{"compound": "anatase TiO2", "space_group": "I41/amd", "system": "Co on Ti's site, net spin 3 μB at charge +2 and 2 μB at charge +1, in a metastable form at charge +2", "method": "HISS", "remark": "the same atoms are lower as another defect; the host also self-traps holes; such barriers missed their lab check, and real ones can be far lower", "classical thermal barrier for hole capture from the 1D configuration-coordinate model, starting charge state +1 [eV]": 0.01, "Marcus barrier for hole capture in charge state +1 [eV]": 0.01}
{"compound": "indium zinc oxide (amorphous, 1 In per 2 Zn)", "system": "O atom (bonded to 1 In and 3 Zn; 2.71 Å from the defect) at an O vacancy holding two H (charge 0; as two H on metals; the missing O was bonded to 1 In and 3 Zn; nearest metals Zn at 1.9 Å, Zn at 2.0 Å, In at 2.1 Å, Zn at 2.7 Å and Zn at 2.9 Å)", "method": "LAK on r²SCAN geometries", "remark": "such values missed their lab check; a learned potential made the glass", "C_Q (e²qQ/h) of ¹⁷O [MHz]": 2.41}
{"compound": "uncovered Mo(110) substrate", "system": "one impact of a neutral 25 eV Ar atom, θi = 0° from the normal, aim point 0.1 Å off the topmost Mo, impact parameter b = 0.10 Å (top Mo) and 1.47 Å (Mo, 2.1 Å deep), T_slab = 0 K, depth = 0 at the topmost host atom, positive downward", "method": "r²SCAN molecular dynamics", "remark": "one trajectory, not a mean", "slab KE at t = 1.2 fs [eV]": 0.00, "slab KE at t = 7.1 fs [eV]": 0.00, "slab KE at t = 13 fs [eV]": 0.00, "slab KE at t = 19 fs [eV]": 0.00, "slab KE at t = 25.5 fs [eV]": 0.81, "slab KE at t = 28.5 fs [eV]": 4.41}
{"compound": "ScAl3", "space_group": "Pm-3m, no. 221", "system": "Cu substituting for Sc at the (111) antiphase boundary, displacement vector 1/2[1-10], relative to its bulk site", "method": "RPBE on rescaled r²SCAN geometries (VASP)", "remark": "not checked against measurements; the reference site may not be converged; a lower structure may be missing", "E_site at d = 1.2 Å from the fault center (neighbors: 11 Al, 1 Sc) [eV]": -0.565, "site energy at 3.5 Å from the fault center with 12 Al neighbors [eV]": -0.136}